WC run on SrAg₂ZrSn₂ (R3m), (0001) in-plane biaxial strain of +1.6%, no out-of-plane cell relaxation finished: density of states within about 0.2 eV of the Fermi level = 0.204 states/eV per atom
HSE03 run on YIn₂AlN₄ (I4/mmm) finished: computed smallest direct gap = 1.374 eV
PET-MAD-S 1.6 (machine-learned potential) run on PbZnTe₂ (R3̄m) finished: lowest optical phonon at the zone centre (negative if imaginary) = -47.44 cm⁻¹
DFT (PBEsol) run on W₃MoGe₃Si₅ (P4mm), (001) in-plane biaxial strain of +1.2% finished: computed band gap = 0.00 eV